Relaxed structures from a DFT study of these cases:
- an O vacancy with added 2 H near the interface of SiO2 on the polar faces of 4H-SiC
- an O vacancy near the interface of SiO2 on the polar faces of 4H-SiC

They can include metastable forms and reference structures, such as a clean host or a free molecule. Learned potentials proposed many of the starting structures, and made any amorphous part.

A periodic cell (C91H10O62Si120), relaxed in r2SCAN:
283
Lattice="11.0972 0 0 -0.4268 11.089 0 -0.8096 0.6209 25.9901" pbc="T T T"
C 4.049 4.64 0.507
C 3.165 7.631 0.628
C 7.953 1.043 0.731
C 4.915 1.645 0.653
C 0.962 5.307 0.725
C 6.147 6.865 0.696
C 8.259 9.034 0.684
C 10.84 0.115 0.762
C 1.876 2.387 0.758
C 10.004 3.058 0.785
C 7.025 3.893 0.772
C 9.172 6.071 0.819
C 0.172 8.292 0.798
C 5.296 9.823 0.779
C 2.308 10.563 0.755
Si 3.613 2.905 1.239
Si 2.745 5.859 1.17
Si 6.587 2.179 1.341
Si 5.729 5.133 1.29
Si 7.842 7.327 1.345
Si 4.871 8.091 1.33
Si 1.886 8.822 1.34
Si 7.025 10.325 1.269
Si 1.45 0.664 1.375
Si 0.597 3.584 1.382
Si 8.728 4.321 1.391
Si -0.235 6.589 1.433
Si 9.97 9.502 1.368
Si 4.024 11.047 1.359
Si 9.624 1.369 1.493
C 2.745 5.847 3.125
C 6.59 2.154 3.23
C 3.613 2.903 3.164
C 5.723 5.114 3.191
C 7.87 7.323 3.229
C 4.874 8.076 3.214
C 1.9 8.808 3.229
C 7.029 10.315 3.189
C 4.029 11.039 3.238
C 1.463 0.671 3.256
C 9.597 1.391 3.328
C 0.614 3.613 3.26
C 8.73 4.358 3.262
C -0.226 6.575 3.287
C 9.993 9.523 3.252
Si 5.306 3.389 3.84
Si 2.336 4.13 3.821
Si 4.445 6.344 3.821
Si 1.493 7.075 3.849
Si 6.587 8.574 3.834
Si 6.166 0.432 3.857
Si 3.18 1.181 3.855
Si 0.206 1.898 3.918
Si 8.294 2.635 3.888
Si 10.441 4.847 3.89
Si 7.433 5.597 3.851
Si 9.577 7.807 3.884
Si 3.602 9.31 3.862
Si 0.614 10.029 3.875
Si 8.722 10.753 3.895
C 5.312 3.383 5.742
C 2.342 4.128 5.734
C 7.441 5.598 5.743
C 4.454 6.345 5.726
C 1.493 7.076 5.746
C 6.59 8.568 5.734
C 6.169 0.42 5.751
C 3.183 1.175 5.758
C 0.201 1.899 5.793
C 8.296 2.633 5.769
C 10.442 4.851 5.769
C 9.584 7.809 5.767
C 3.607 9.306 5.758
C 0.621 10.032 5.771
C 8.724 10.757 5.776
Si 1.482 0.671 6.403
Si 9.579 1.397 6.386
Si 6.585 2.14 6.378
Si 3.613 2.896 6.386
Si 0.64 3.631 6.381
Si 8.727 4.363 6.372
Si 5.729 5.113 6.36
Si 2.763 5.847 6.382
Si -0.216 6.581 6.371
Si 7.865 7.329 6.361
Si 4.885 8.069 6.37
Si 1.908 8.801 6.389
Si 10.012 9.534 6.396
Si 7.015 10.28 6.394
Si 4.037 11.029 6.389
C 8.734 4.359 8.249
C 5.73 5.114 8.245
C -0.208 6.585 8.247
C 7.866 7.333 8.237
C 1.484 0.673 8.293
C 9.581 1.394 8.258
C 6.584 2.131 8.261
C 3.617 2.889 8.287
C 0.648 3.631 8.26
C 2.764 5.845 8.281
C 4.89 8.067 8.267
C 1.912 8.801 8.28
C 10.018 9.538 8.28
C 7.018 10.282 8.286
C 4.039 11.025 8.287
Si 6.996 3.862 8.842
Si 9.167 6.115 8.829
Si 7.878 0.922 8.916
Si 4.886 1.656 8.943
Si 1.914 2.405 8.928
Si 10.043 3.109 8.854
Si 4.038 4.612 8.922
Si 1.058 5.35 8.913
Si 6.168 6.834 8.892
Si 3.193 7.569 8.92
Si 0.204 8.304 8.903
Si 8.304 9.046 8.899
Si 5.312 9.787 8.924
Si 2.337 10.527 8.92
Si -0.659 11.269 8.91
C 10.057 3.097 10.716
C 6.991 3.854 10.694
C 9.171 6.118 10.677
C 7.883 0.926 10.826
C 1.914 2.413 10.835
C 4.045 4.613 10.832
C 1.061 5.345 10.823
C 6.173 6.831 10.791
C 3.201 7.571 10.828
C 0.205 8.297 10.794
C 8.31 9.041 10.789
C 5.317 9.786 10.829
C 2.337 10.529 10.812
C -0.659 11.276 10.803
C 4.886 1.655 10.874
Si 8.739 4.356 11.113
Si 1.481 0.679 11.418
Si 5.778 5.096 11.405
Si -0.248 6.562 11.401
Si 7.893 7.298 11.39
Si 1.907 8.803 11.429
Si 10.025 9.543 11.4
Si 7.037 10.273 11.428
Si 9.592 1.426 11.457
Si 6.611 2.171 11.457
Si 3.606 2.906 11.51
Si 0.61 3.625 11.461
Si 2.773 5.848 11.465
Si 4.909 8.062 11.472
Si 4.033 11.003 11.491
C 8.746 4.339 12.838
C 1.488 0.682 13.277
C 5.823 5.082 13.293
C -0.272 6.533 13.302
C 7.915 7.266 13.283
C 1.894 8.804 13.306
C 10.034 9.556 13.27
C 7.05 10.263 13.3
C 9.589 1.448 13.437
C 6.624 2.184 13.393
C 0.571 3.63 13.414
C 2.793 5.864 13.374
C 4.931 8.055 13.417
C 4.04 10.99 13.427
C 3.586 2.929 13.476
Si 7.645 5.439 13.813
Si 6.219 0.414 13.937
Si 8.363 2.877 13.891
Si 10.204 4.795 13.862
Si 1.43 7.079 13.905
Si 9.61 7.812 13.851
Si 0.63 10.05 13.898
Si 8.744 10.765 13.937
Si 3.173 1.157 13.98
Si 0.229 1.879 13.994
Si 5.348 3.417 13.991
Si 4.564 6.302 13.951
Si 6.68 8.521 13.961
Si 3.574 9.222 14.046
Si 2.247 4.205 14.057
C 8.728 4.406 15.165
H 1.26 7.162 15.349
O 9.558 7.93 15.481
O 0.68 10.232 15.545
O 5.905 11.438 15.538
O 2.954 1.059 15.618
O 5.462 3.634 15.632
O 4.796 6.171 15.586
O 7.01 8.536 15.591
O 8.755 10.492 15.568
O 0.413 1.681 15.657
O 1.972 4.51 15.672
O 3.354 8.962 15.668
Si 8.502 8.984 16.143
Si 1.513 0.575 16.23
H 8.713 4.45 16.252
Si 5.145 4.92 16.576
H 10.158 1.788 16.989
Si 6.208 0.46 17.129
Si 2.338 5.184 17.112
O 2.397 6.8 17.108
Si 3.084 8.275 17.13
H 4.781 0.448 17.417
O 3.816 4.648 17.459
O 7.056 1.779 17.56
H 4.616 2.421 17.719
O 6.207 5.239 17.749
O 8.794 8.892 17.706
O 1.615 0.461 17.832
O 9.715 1.484 17.79
O 4.547 8.173 17.809
O 6.363 10.202 17.83
O 2.098 9.158 18.061
O 1.426 4.621 18.326
Si 8.393 2.135 18.417
O 8.577 3.747 18.59
Si 5.654 8.99 18.647
O 8.97 6.432 18.706
Si 1.479 10.373 18.938
Si 8.43 7.942 18.953
Si 4.435 2.509 19.146
O 6.813 7.96 19.094
O 2.848 2.62 19.443
Si 5.794 5.206 19.367
Si 8.622 5.072 19.529
Si 1.766 3.774 19.683
H 4.829 6.235 19.731
O 0.082 10.059 19.678
O 8.138 1.422 19.838
O 5.227 3.752 19.785
O 5.035 1.181 19.858
O 4.926 9.611 19.938
O 2.539 10.73 20.123
O 0.405 3.072 20.198
O 7.176 5.333 20.199
O 9.088 8.58 20.272
Si 4.114 10.879 20.506
O 9.692 4.888 20.717
Si -1.002 9.713 20.828
O 2.339 4.737 20.878
Si 8.67 1.176 21.325
Si -0.588 3.646 21.348
O 9.24 10.988 21.337
O 9.503 2.483 21.79
O 1.008 6.754 21.778
O -0.243 9.076 22.109
O 4.506 10.918 22.074
Si 1.597 5.303 22.201
O 7.364 0.996 22.275
O 0.361 4.268 22.53
Si 0.162 7.685 22.79
Si 5.608 11.585 23.062
O 9.934 6.838 23.225
O 2.501 5.552 23.521
O 5.227 1.589 23.905
O 8.828 4.468 24.098
O 1.115 7.946 24.079
O 4.051 3.707 24.212
O 6.095 10.596 24.232
O 9.795 2.053 24.334
O 5.062 5.986 24.313
O 3.927 8.183 24.264
O 6.676 8.228 24.281
O 2.396 10.127 24.333
O 8.666 10.413 24.324
O -0.015 11.216 24.34
O 2.6 1.586 24.368
Si 9.577 5.888 24.476
Si 3.651 5.188 24.608
Si 4.043 2.22 24.767
Si 5.311 7.509 24.819
Si 2.437 8.571 24.771
Si 7.283 9.678 24.815
Si 1.487 11.317 24.902
Si 9.622 11.634 24.889
Si 8.804 3.13 25.047
O 7.464 2.126 25.322
O -0.103 5.671 25.285
O 8.533 6.762 25.363
H 0.987 3.02 25.653
H 6.25 4.504 25.667
H -0.653 8.864 25.693
H 4.457 10.456 25.676

A periodic cell (C91H10O62Si120, charge +2), relaxed in r2SCAN:
283
Lattice="11.0972 0 0 -0.4268 11.089 0 -0.8096 0.6209 25.9901" pbc="T T T"
C 4.055 4.636 0.494
C 4.922 1.64 0.643
C 3.174 7.628 0.612
C 10.851 0.11 0.746
C 7.965 1.041 0.708
C 1.884 2.384 0.745
C 0.965 5.297 0.699
C 6.159 6.861 0.683
C 8.274 9.028 0.674
C 2.318 10.561 0.741
C 10.012 3.049 0.768
C 7.03 3.886 0.757
C 9.187 6.059 0.791
C 0.186 8.289 0.785
C 5.305 9.819 0.763
Si 3.62 2.905 1.226
Si 2.755 5.863 1.156
Si 7.031 10.323 1.25
Si 6.587 2.174 1.328
Si 5.733 5.131 1.276
Si 7.847 7.332 1.335
Si 4.878 8.089 1.315
Si 1.899 8.824 1.326
Si 4.029 11.046 1.345
Si 1.457 0.661 1.361
Si 0.598 3.577 1.37
Si 8.733 4.311 1.374
Si -0.225 6.598 1.426
Si 9.978 9.503 1.357
Si 9.633 1.364 1.479
C 2.751 5.841 3.112
C 1.472 0.666 3.245
C 6.6 2.145 3.217
C 3.621 2.896 3.154
C 0.622 3.607 3.248
C 8.738 4.352 3.247
C 5.731 5.107 3.179
C 7.881 7.315 3.216
C 4.883 8.069 3.201
C 1.909 8.803 3.217
C 10.004 9.517 3.241
C 7.04 10.308 3.174
C 4.038 11.032 3.227
C 9.606 1.385 3.315
C -0.217 6.568 3.273
Si 6.172 0.426 3.847
Si 3.186 1.177 3.845
Si 5.31 3.385 3.829
Si 2.342 4.125 3.811
Si 7.438 5.591 3.841
Si 4.451 6.34 3.81
Si 1.502 7.074 3.841
Si 6.592 8.571 3.823
Si 0.213 1.893 3.908
Si 8.3 2.629 3.877
Si 10.446 4.841 3.879
Si 9.583 7.806 3.877
Si 3.609 9.306 3.853
Si 0.622 10.026 3.866
Si 8.728 10.75 3.884
C 6.178 0.41 5.741
C 3.192 1.167 5.748
C 5.32 3.374 5.73
C 2.35 4.12 5.724
C 7.449 5.59 5.733
C 4.46 6.337 5.715
C 1.501 7.069 5.736
C 6.598 8.559 5.722
C 3.615 9.298 5.748
C 0.209 1.892 5.783
C 8.304 2.625 5.758
C 10.45 4.844 5.758
C 9.592 7.802 5.758
C 0.63 10.024 5.762
C 8.732 10.749 5.766
Si 1.491 0.661 6.396
Si 9.589 1.389 6.378
Si 6.594 2.13 6.37
Si 3.621 2.885 6.379
Si 0.647 3.622 6.374
Si 8.736 4.354 6.364
Si 5.738 5.103 6.352
Si 2.771 5.837 6.375
Si -0.207 6.572 6.364
Si 7.874 7.319 6.354
Si 4.894 8.059 6.363
Si 1.917 8.792 6.382
Si 10.022 9.525 6.39
Si 7.025 10.271 6.387
Si 4.046 11.019 6.383
C 8.74 4.352 8.241
C 5.735 5.107 8.236
C -0.202 6.577 8.24
C 7.871 7.326 8.229
C 1.49 0.665 8.285
C 9.587 1.386 8.251
C 6.59 2.121 8.252
C 3.623 2.881 8.278
C 0.654 3.624 8.254
C 2.769 5.838 8.273
C 4.897 8.058 8.258
C 1.918 8.793 8.273
C 10.023 9.53 8.273
C 7.024 10.273 8.278
C 4.045 11.016 8.279
Si 7.003 3.85 8.836
Si 9.176 6.107 8.825
Si 7.886 0.91 8.914
Si 4.894 1.643 8.94
Si 1.922 2.393 8.925
Si 10.05 3.1 8.852
Si 4.046 4.601 8.918
Si 1.066 5.34 8.912
Si 6.176 6.823 8.889
Si 3.202 7.559 8.918
Si 0.213 8.293 8.902
Si 8.312 9.037 8.899
Si 5.32 9.775 8.921
Si 2.345 10.515 8.917
Si -0.65 11.259 8.908
C 10.064 3.087 10.714
C 6.994 3.842 10.685
C 9.175 6.113 10.672
C 7.89 0.916 10.819
C 1.919 2.405 10.827
C 4.05 4.604 10.823
C 1.065 5.338 10.819
C 6.178 6.823 10.784
C 3.206 7.562 10.822
C 0.208 8.289 10.789
C 8.312 9.034 10.787
C 5.321 9.776 10.822
C 2.341 10.518 10.804
C -0.655 11.269 10.796
C 4.891 1.644 10.866
Si 8.735 4.356 11.11
Si 1.482 0.673 11.42
Si 5.779 5.09 11.404
Si -0.248 6.557 11.409
Si 7.891 7.295 11.398
Si 1.907 8.797 11.433
Si 10.024 9.538 11.405
Si 7.035 10.27 11.436
Si 9.594 1.421 11.464
Si 6.614 2.161 11.46
Si 3.61 2.899 11.512
Si 0.613 3.62 11.469
Si 2.774 5.841 11.468
Si 4.911 8.056 11.479
Si 4.033 10.994 11.494
C 8.761 4.321 12.833
C 1.494 0.67 13.271
C 5.834 5.066 13.28
C -0.269 6.524 13.306
C 7.92 7.255 13.288
C 1.895 8.789 13.302
C 10.037 9.547 13.268
C 7.05 10.257 13.304
C 9.599 1.441 13.429
C 6.634 2.166 13.384
C 0.581 3.618 13.41
C 2.799 5.851 13.366
C 4.937 8.042 13.416
C 4.041 10.971 13.416
C 3.597 2.913 13.464
Si 7.649 5.428 13.819
Si 8.366 2.869 13.898
Si 10.208 4.786 13.87
Si 1.434 7.067 13.916
Si 9.611 7.809 13.868
Si 0.632 10.042 13.906
Si 8.744 10.766 13.938
Si 6.209 0.406 13.961
Si 3.178 1.143 13.981
Si 0.238 1.869 14.006
Si 5.358 3.401 13.986
Si 4.568 6.287 13.951
Si 6.68 8.519 13.977
Si 2.256 4.191 14.062
Si 3.57 9.206 14.059
C 8.729 4.399 15.161
H 1.268 7.142 15.36
O 9.554 7.944 15.492
O 0.683 10.223 15.545
O 2.967 1.035 15.61
O 5.499 3.599 15.615
O 4.799 6.134 15.571
O 7.011 8.555 15.6
O 8.758 10.513 15.561
O 5.82 11.431 15.558
O 0.437 1.669 15.658
O 1.989 4.479 15.665
O 3.333 8.925 15.665
Si 1.533 0.559 16.244
H 8.708 4.441 16.248
Si 8.503 9.01 16.151
Si 5.173 4.883 16.561
Si 6.178 0.661 17.144
H 10.294 1.797 17.074
Si 2.386 5.122 17.118
O 2.421 6.741 17.108
Si 3.071 8.233 17.136
H 4.821 1.092 17.442
O 7.258 1.835 17.422
O 3.86 4.557 17.433
O 6.268 5.266 17.676
O 8.775 8.976 17.712
O 1.648 0.441 17.84
O 4.536 8.147 17.796
O 9.869 1.517 17.894
O 6.121 10.341 17.88
O 2.081 9.12 18.06
O 1.462 4.552 18.316
Si 8.501 2.185 18.4
O 8.688 3.803 18.53
Si 5.598 9.01 18.645
O 9.004 6.503 18.687
Si 8.417 7.995 18.945
Si 1.477 10.341 18.946
O 6.802 8.01 19.029
Si 5.888 5.114 19.286
O 2.984 2.66 19.462
O 5.489 3.565 19.514
Si 8.704 5.116 19.484
Si 1.818 3.744 19.687
H 4.837 6.03 19.72
O 0.062 10.051 19.661
O 8.133 1.498 19.814
O 5.05 1.061 19.911
O 4.876 9.481 20.004
O 7.242 5.33 20.145
Si 4.447 2.545 20.17
O 0.471 3.031 20.227
O 2.521 10.667 20.159
O 9.041 8.626 20.283
Si 4.097 10.764 20.561
O 9.781 4.915 20.664
Si 10.076 9.742 20.82
O 2.361 4.751 20.871
Si 8.66 1.218 21.299
Si -0.554 3.652 21.327
O 9.241 11.036 21.322
H 4.314 2.77 21.615
O 9.491 2.529 21.777
O 1.026 6.775 21.768
O -0.261 9.096 22.101
O 4.496 10.837 22.131
O 7.345 1.004 22.245
Si 1.607 5.32 22.186
O 0.374 4.286 22.526
Si 0.164 7.705 22.765
Si 5.614 11.561 23.057
O 9.941 6.844 23.204
O 2.511 5.559 23.515
O 5.239 1.563 23.915
O 8.829 4.47 24.092
O 1.111 7.962 24.066
O 4.075 3.705 24.209
O 6.129 10.598 24.24
O 9.793 2.041 24.316
O 5.079 5.98 24.306
O 3.938 8.179 24.253
O 6.698 8.215 24.276
O 2.42 10.131 24.328
O 8.695 10.388 24.316
O 0 11.214 24.325
O 2.604 1.595 24.36
Si 9.586 5.888 24.441
Si 3.663 5.187 24.586
Si 2.445 8.571 24.745
Si 4.054 2.215 24.75
Si 5.323 7.506 24.796
Si 7.307 9.665 24.798
Si 1.502 11.318 24.881
Si 9.636 11.624 24.864
Si 8.81 3.123 25.024
O 7.467 2.123 25.312
O -0.101 5.691 25.277
O 8.558 6.767 25.357
H 0.995 3.018 25.639
H 6.254 4.495 25.652
H -0.64 8.859 25.68
H 4.466 10.451 25.66

A periodic cell (C91H10O62Si120), relaxed in r2SCAN:
283
Lattice="11.0972 0 0 -0.4268 11.089 0 -0.8096 0.6209 25.9901" pbc="T T T"
C 4.053 4.636 0.505
C 3.167 7.627 0.625
C 7.957 1.04 0.728
C 4.92 1.64 0.653
C 0.967 5.303 0.723
C 6.151 6.862 0.695
C 8.267 9.028 0.686
C 10.845 0.11 0.758
C 1.88 2.382 0.756
C 10.009 3.053 0.781
C 7.028 3.889 0.77
C 9.176 6.066 0.817
C 0.177 8.288 0.797
C 5.3 9.818 0.776
C 2.312 10.559 0.754
Si 3.617 2.901 1.238
Si 2.748 5.855 1.169
Si 6.591 2.174 1.341
Si 5.733 5.129 1.289
Si 7.847 7.322 1.345
Si 4.874 8.086 1.328
Si 1.89 8.818 1.339
Si 7.029 10.321 1.266
Si 1.454 0.66 1.374
Si 0.601 3.58 1.379
Si 8.732 4.316 1.388
Si -0.231 6.585 1.432
Si 9.976 9.498 1.368
Si 4.028 11.043 1.358
Si 9.629 1.364 1.489
C 2.748 5.842 3.123
C 6.593 2.149 3.228
C 3.616 2.898 3.162
C 5.726 5.109 3.19
C 7.872 7.318 3.228
C 4.876 8.071 3.212
C 1.902 8.803 3.227
C 7.032 10.31 3.186
C 4.032 11.034 3.237
C 1.466 0.666 3.254
C 9.6 1.386 3.324
C 0.617 3.608 3.258
C 8.733 4.353 3.259
C -0.224 6.57 3.285
C 9.996 9.518 3.251
Si 5.308 3.385 3.838
Si 2.338 4.125 3.82
Si 7.436 5.592 3.849
Si 4.447 6.339 3.819
Si 1.495 7.07 3.848
Si 6.59 8.569 3.833
Si 6.169 0.427 3.856
Si 3.182 1.176 3.853
Si 0.209 1.894 3.916
Si 8.296 2.63 3.886
Si 10.443 4.842 3.888
Si 9.579 7.802 3.883
Si 3.604 9.304 3.861
Si 0.616 10.024 3.874
Si 8.725 10.749 3.893
C 6.171 0.414 5.749
C 5.314 3.377 5.739
C 2.344 4.123 5.731
C 7.442 5.592 5.741
C 4.455 6.34 5.724
C 1.494 7.07 5.744
C 6.591 8.562 5.732
C 3.185 1.169 5.756
C 0.202 1.894 5.79
C 8.297 2.628 5.766
C 10.443 4.846 5.766
C 9.585 7.804 5.766
C 3.608 9.3 5.756
C 0.622 10.026 5.769
C 8.725 10.751 5.774
Si 1.483 0.665 6.401
Si 9.58 1.392 6.384
Si 6.587 2.134 6.375
Si 3.614 2.89 6.384
Si 0.641 3.625 6.38
Si 8.728 4.357 6.37
Si 5.731 5.108 6.359
Si 2.764 5.841 6.381
Si -0.215 6.575 6.37
Si 7.865 7.323 6.36
Si 4.886 8.063 6.369
Si 1.909 8.795 6.388
Si 10.012 9.528 6.395
Si 7.016 10.274 6.393
Si 4.038 11.023 6.388
C 8.734 4.354 8.247
C 5.73 5.108 8.243
C -0.209 6.579 8.246
C 7.866 7.327 8.236
C 1.483 0.667 8.291
C 9.581 1.388 8.256
C 6.584 2.124 8.258
C 3.617 2.883 8.284
C 0.648 3.625 8.258
C 2.763 5.839 8.28
C 4.89 8.06 8.265
C 1.911 8.794 8.279
C 10.016 9.532 8.279
C 7.018 10.276 8.284
C 4.038 11.017 8.285
Si 6.996 3.855 8.839
Si 9.166 6.11 8.829
Si 7.878 0.915 8.914
Si 4.886 1.648 8.94
Si 1.913 2.398 8.925
Si 10.043 3.103 8.851
Si 4.038 4.605 8.92
Si 1.057 5.343 8.912
Si 6.168 6.827 8.891
Si 3.193 7.563 8.919
Si 0.203 8.297 8.902
Si 8.303 9.04 8.9
Si 5.312 9.78 8.922
Si 2.336 10.52 8.918
Si -0.66 11.263 8.909
C 10.056 3.091 10.713
C 6.99 3.845 10.691
C 9.168 6.114 10.678
C 7.883 0.918 10.823
C 1.913 2.405 10.832
C 4.044 4.605 10.828
C 1.058 5.339 10.822
C 6.172 6.824 10.791
C 3.199 7.564 10.826
C 0.202 8.29 10.793
C 8.306 9.036 10.792
C 5.315 9.778 10.827
C 2.334 10.52 10.808
C -0.661 11.27 10.801
C 4.885 1.646 10.87
Si 8.738 4.35 11.11
Si 1.479 0.671 11.415
Si 5.777 5.087 11.401
Si -0.251 6.556 11.404
Si 7.889 7.293 11.394
Si 1.904 8.795 11.427
Si 10.022 9.537 11.4
Si 7.032 10.269 11.431
Si 9.592 1.421 11.453
Si 6.611 2.16 11.453
Si 3.606 2.896 11.504
Si 0.609 3.618 11.459
Si 2.77 5.84 11.461
Si 4.907 8.054 11.472
Si 4.03 10.993 11.488
C 8.745 4.334 12.835
C 1.485 0.673 13.274
C 5.821 5.071 13.285
C -0.278 6.528 13.307
C 7.91 7.263 13.292
C 1.887 8.793 13.304
C 10.028 9.551 13.27
C 7.041 10.262 13.307
C 9.59 1.446 13.43
C 6.626 2.17 13.385
C 0.57 3.621 13.412
C 2.789 5.854 13.367
C 4.927 8.046 13.419
C 4.033 10.976 13.418
C 3.587 2.915 13.466
Si 7.643 5.431 13.812
Si 6.203 0.409 13.95
Si 8.361 2.871 13.887
Si 10.202 4.787 13.861
Si 4.559 6.288 13.942
Si 1.428 7.068 13.906
Si 9.604 7.81 13.858
Si 0.626 10.042 13.897
Si 8.739 10.77 13.927
Si 3.172 1.144 13.973
Si 0.23 1.871 13.995
Si 5.351 3.401 13.975
Si 2.251 4.19 14.048
Si 6.673 8.521 13.968
Si 3.565 9.209 14.046
C 8.726 4.397 15.161
H 1.266 7.142 15.352
O 9.548 7.946 15.49
O 0.678 10.22 15.545
O 2.96 1.038 15.61
O 5.485 3.596 15.615
O 4.783 6.137 15.573
O 7.002 8.561 15.601
O 8.751 10.519 15.559
O 5.813 11.441 15.556
O 0.424 1.667 15.658
O 1.994 4.476 15.664
O 3.33 8.935 15.665
Si 8.497 9.014 16.136
Si 1.525 0.559 16.231
H 8.708 4.439 16.247
Si 5.164 4.883 16.549
H 10.27 1.766 17.041
Si 6.171 0.667 17.132
Si 2.385 5.124 17.107
O 2.419 6.744 17.114
Si 3.066 8.237 17.124
H 4.816 1.097 17.445
O 7.247 1.841 17.432
O 3.858 4.564 17.442
O 6.26 5.262 17.672
O 8.77 8.977 17.704
O 1.64 0.439 17.834
O 4.528 8.155 17.799
O 9.865 1.527 17.885
O 6.116 10.351 17.881
O 2.078 9.117 18.063
O 1.459 4.562 18.312
Si 8.496 2.184 18.399
O 8.678 3.802 18.549
Si 5.592 9.02 18.638
O 8.996 6.505 18.693
Si 8.412 8.001 18.935
Si 1.475 10.343 18.939
O 6.796 8.018 19.026
Si 5.873 5.121 19.278
O 2.97 2.664 19.465
O 5.471 3.577 19.531
Si 8.69 5.12 19.493
Si 1.808 3.757 19.684
H 4.826 6.043 19.709
O 0.065 10.052 19.668
O 8.14 1.489 19.814
O 5.04 1.072 19.917
O 4.876 9.491 20.002
O 7.225 5.34 20.143
Si 4.43 2.551 20.178
O 0.456 3.048 20.219
O 2.52 10.671 20.154
O 9.036 8.631 20.275
Si 4.095 10.771 20.564
O 9.763 4.922 20.678
Si 10.076 9.738 20.825
O 2.354 4.758 20.87
Si 8.659 1.214 21.304
Si -0.562 3.658 21.332
O 9.242 11.033 21.325
H 4.29 2.772 21.622
O 9.489 2.527 21.774
O 1.016 6.77 21.777
O -0.269 9.082 22.102
O 4.496 10.84 22.132
O 7.338 1.003 22.239
Si 1.607 5.319 22.196
O 0.376 4.279 22.524
Si 0.156 7.696 22.784
Si 5.61 11.566 23.068
O 9.937 6.836 23.22
O 2.515 5.556 23.516
O 5.229 1.575 23.906
O 8.834 4.465 24.096
O 1.111 7.959 24.072
O 4.063 3.705 24.216
O 6.129 10.609 24.246
O 9.788 2.042 24.323
O 5.07 5.984 24.311
O 3.928 8.178 24.263
O 6.677 8.229 24.278
O 2.404 10.127 24.334
O 8.687 10.394 24.324
O -0.006 11.219 24.334
O 2.605 1.587 24.367
Si 9.582 5.887 24.473
Si 3.659 5.186 24.608
Si 4.05 2.216 24.769
Si 5.314 7.508 24.817
Si 2.438 8.571 24.769
Si 7.301 9.668 24.819
Si 1.494 11.317 24.902
Si 9.629 11.628 24.885
Si 8.807 3.126 25.043
O 7.464 2.128 25.319
O -0.097 5.673 25.281
O 8.537 6.761 25.36
H 0.992 3.016 25.651
H 6.253 4.499 25.665
H -0.649 8.86 25.693
H 4.459 10.451 25.673
